Calculated properties

Within harmonic transition-state theory on r²SCAN+rVV10//rev-vdW-DF2, SiH4(ads) → SiH3(ads) + H(ads) on Mo(110) at a (CH3)3CN precoverage of 2.9 nm⁻² (slab area 1.75 × 10⁻¹⁴ cm² per cell) (remark: the same calculation in rev-vdW-DF2 missed its lab check on clean surfaces' barriers; an adsorbed state may be short-lived) is found to have a log10 of the backward rate constant in s⁻¹ (300 °C, per site at unit coverages) of 7.0. the surface reaction Al(CH3CH(CH2)CH3)I2(ads) → Al(CH3CH(CH2)CH3)I(ads) + I(ads) on aluminum-terminated Al3Ti(110) was studied in harmonic transition-state theory on optB88-vdW//rev-vdW-DF2 (remark: the same calculation in rev-vdW-DF2 missed its lab check on barriers), where its log10 of the backward rate constant in s⁻¹ (300 °C, per site at unit coverages) equals 11.9 and its log10 of the reaction probability per collision from the gas (300 °C) equals 0.0. Within harmonic transition-state theory on r²SCAN+rVV10//rev-vdW-DF2, the reaction Ti(C2H4)(CH3)Cl2* → Ti(CH3)Cl2* + C2H4* on Al-terminated γ-TiAl(110) (remark: the same calculation in rev-vdW-DF2 missed its lab check on barriers; the energy of spin polarization is rev-vdW-DF2's; the slab's lower magnetic state isn't used) is found to have a log10 of the backward rate constant in s⁻¹ (300 °C, per site at unit coverages) of 11.1. Within harmonic transition-state theory on RPBE//rev-vdW-DF2, SiH3I* → SiH2I* + H* on the Si-terminated tetragonal WSi2(112) surface (remark: DFT didn't follow the whole path) is found to have a log10 of the backward rate constant in s⁻¹ (300 °C, per site at unit coverages) of -0.1 and a log10 of the reaction probability per collision from the gas (300 °C) of -7.3. the reaction Ti(N(CH3)2)2Cl2* + SiH3* → Ti(N(CH3)2)2Cl* + SiH3Cl* on Si-terminated C54-TiSi2(111) was studied in harmonic transition-state theory on optB88-vdW//rev-vdW-DF2 (remark: the same calculation in rev-vdW-DF2 missed its lab check on barriers; a pose with a barely broken bond is lower), where its log10 of the backward rate constant in s⁻¹ (300 °C, per site at unit coverages) equals 6.9. the elementary step BH3* + Cl* ⟶ BH2* + HCl* on Cl-precovered Rh(111) at 4.0 Cl per nm² (slab area 1.01 × 10⁻¹⁴ cm² per cell) was studied in harmonic transition-state theory on RPBE//rev-vdW-DF2 (remark: an adsorbed state may be short-lived; only an estimate, as no saddle converged), where its log10 of the backward rate constant in s⁻¹ (300 °C, per site at unit coverages) equals 12.3. Within harmonic transition-state theory on r²SCAN+rVV10//rev-vdW-DF2, the Ta(CH3)3Cl2* + AlI3* → Ta(CH3)3Cl* + AlClI3* step on the (110) surface of Al3Ta with Al termination (remark: the same calculation in rev-vdW-DF2 missed its lab check on barriers; a bond is so stretched that an adsorbate may be little more than its pieces; no saddle was found on the path; further bonds break past the saddle) is found to have a log10 of the backward rate constant in s⁻¹ (300 °C, per site at unit coverages) of 1.4. CH3CCH* → CH3CC* + H* on the Si-terminated tetragonal MoSi2(112) surface was studied in harmonic transition-state theory on optB88-vdW//rev-vdW-DF2 (remark: the same calculation in rev-vdW-DF2 missed its lab check on barriers; the surface itself rearranges), where its log10 of the backward rate constant in s⁻¹ (300 °C, per site at unit coverages) equals 2.4. Cl abstraction from SiCl3N(C(CH3)(NCH3))(CH3)* by the Si-terminated RhSi(011) surface (MnP-type, b < a < c) to give SiCl2N(C(CH3)(NCH3))(CH3)* and Cl* was studied in harmonic transition-state theory on optB88-vdW//rev-vdW-DF2 (remark: the same calculation in rev-vdW-DF2 missed its lab check on barriers; the saddle is mainly another motion than the bond's breaking), where its log10 of the backward rate constant in s⁻¹ (300 °C, per site at unit coverages) equals -6.4 and its log10 of the reaction probability per collision from the gas (300 °C) equals 0.0. Within harmonic transition-state theory on RPBE//rev-vdW-DF2, the reaction SiIN(C(CH3)(NCH(CH3)2))(CH(CH3)2)* → iPr-amd* + SiI* on Ni/Si-terminated NiSi(111) (iPr-amd: N,N'-diisopropylacetamidinate) (remark: the saddle has no imaginary mode on a rigid slab; the saddle is mainly another motion than the bond's breaking) is found to have a log10 of the backward rate constant in s⁻¹ (300 °C, per site at unit coverages) of 1.2. Within harmonic transition-state theory on rev-vdW-DF2, the RuO3(OH)* fragmentation step giving RuO3* + OH* on an Ru(10-11) slab (remark: this method missed its lab check on barriers) is found to have a log10 of the backward rate constant in s⁻¹ (300 °C, per site at unit coverages) of 8.6. Within harmonic transition-state theory on optB88-vdW//rev-vdW-DF2, the AlCl3* + CuI* → AlCl3I* + Cu* step on the (001) surface of θ-CuAl2 with Al termination (remark: the same calculation in rev-vdW-DF2 missed its lab check on barriers; the surface itself rearranges) is found to have a log10 of the backward rate constant in s⁻¹ (300 °C, per site at unit coverages) of 9.0. Within harmonic transition-state theory on optB88-vdW//rev-vdW-DF2, the reaction Nb(Cp)* + H* → Nb* + CpH* on Si-terminated NbSi2(10-12) (remark: the same calculation in rev-vdW-DF2 missed its lab check on barriers; the surface itself rearranges; the saddle has no imaginary mode on a rigid slab; the saddle is only one stage's, and another may be higher; the barrier may be too low, as DFT didn't follow the whole path; DFT didn't follow the whole path) is found to have a log10 of the backward rate constant in s⁻¹ (300 °C, per site at unit coverages) of -0.3. Within harmonic transition-state theory on r²SCAN+rVV10//rev-vdW-DF2, I abstraction from adsorbed SiI3OC(CH3)(CHC(CH3)(O)), giving SiI2OC(CH3)(CHC(CH3)(O))* + I*, on Si-terminated CoSi2(111) (remark: the same calculation in rev-vdW-DF2 missed its lab check on barriers) is found to have a log10 of the backward rate constant in s⁻¹ (300 °C, per site at unit coverages) of -7.1 and a log10 of the reaction probability per collision from the gas (300 °C) of 0.0. *WO2Cl2 + *Si → *WO2Cl + *SiCl on W(110) was studied in harmonic transition-state theory on rev-vdW-DF2 (remark: this method missed its lab check on barriers), where its log10 of the backward rate constant in s⁻¹ (300 °C, per site at unit coverages) equals 7.2. Within harmonic transition-state theory on optB88-vdW//rev-vdW-DF2, the reaction Ti(NH3)Cl3* → TiCl3* + NH3* on N/Ti-terminated TiN(100) (remark: the same calculation in rev-vdW-DF2 missed its lab check on barriers; a lower minimum than the products' lies just after the saddle) is found to have a log10 of the backward rate constant in s⁻¹ (300 °C, per site at unit coverages) of 9.4. Within harmonic transition-state theory on rev-vdW-DF2, SiI2OC(CH3)(CHC(CH3)(O))* → acac* + SiI2* on Co/Si-terminated CoSi(100) (acac: acetylacetonate) (remark: this method missed its lab check on barriers; the barrier may be too low, as DFT didn't follow the whole path) is found to have a log10 of the backward rate constant in s⁻¹ (300 °C, per site at unit coverages) of 5.1. the reaction Al(iPr-amd)(C2H5)2* → Al(iPr-amd)(C2H5)* + C2H5* on Al/Co-terminated CoAl(110) (iPr-amd: N,N'-diisopropylacetamidinate) was studied in harmonic transition-state theory on RPBE//rev-vdW-DF2 (remark: the saddle has no imaginary mode on a rigid slab), where its log10 of the backward rate constant in s⁻¹ (300 °C, per site at unit coverages) equals -3.8 and its log10 of the reaction probability per collision from the gas (300 °C) equals -25.3. Si2H6_ads → 2 SiH3_ads on TiSi(210) (Si termination, b < c < a) was studied in harmonic transition-state theory on rev-vdW-DF2 (remark: this method missed its lab check on barriers), where its log10 of the backward rate constant in s⁻¹ (300 °C, per site at unit coverages) equals 7.5 and its log10 of the reaction probability per collision from the gas (300 °C) equals 0.0. Within harmonic transition-state theory on optB88-vdW//rev-vdW-DF2, the reaction Ru(Me-amd)(CO)* → Ru(CO)* + Me-amd* on Al-terminated RuAl(100) (Me-amd: N,N'-dimethylacetamidinate) (remark: the same calculation in rev-vdW-DF2 missed its lab check on barriers; a lower minimum than the products' lies just after the saddle) is found to have a log10 of the backward rate constant in s⁻¹ (300 °C, per site at unit coverages) of 5.2. the reaction Co(acac)2* → Co(acac)* + acac* on Co(0001) (acac: acetylacetonate) was studied in harmonic transition-state theory on RPBE//rev-vdW-DF2 (remark: it probably has a faster way to split; only an estimate, as no saddle converged), where its log10 of the backward rate constant in s⁻¹ (300 °C, per site at unit coverages) equals -1.1 and its log10 of the reaction probability per collision from the gas (300 °C) equals -31.7. Within harmonic transition-state theory on optB88-vdW//rev-vdW-DF2, the reaction AlH2* + CuI* → AlH2I* + Cu* on Cu(111) (remark: the same calculation in rev-vdW-DF2 missed its lab check on barriers; close to its periodic image, so may depend on the cell's size; a lower minimum than the products' lies just after the saddle) is found to have a log10 of the backward rate constant in s⁻¹ (300 °C, per site at unit coverages) of 12.8. Within harmonic transition-state theory on RPBE//rev-vdW-DF2, the reaction Mo(NH3)(CO)3* → Mo(NH3)(CO)2* + CO* on Mo/N-terminated β-Mo2N(001) (remark: the surface itself rearranges; only an estimate, as no saddle converged) is found to have a log10 of the backward rate constant in s⁻¹ (300 °C, per site at unit coverages) of 5.5. AlFI3* → AlI3* + F* on Al/Ir-terminated IrAl(110) was studied in harmonic transition-state theory on optB88-vdW//rev-vdW-DF2 (remark: the same calculation in rev-vdW-DF2 missed its lab check on barriers; the barrier may be far too high, as the path may not begin at the reactant's lowest pose; only an estimate, as no saddle converged), where its log10 of the backward rate constant in s⁻¹ (300 °C, per site at unit coverages) equals 3.8.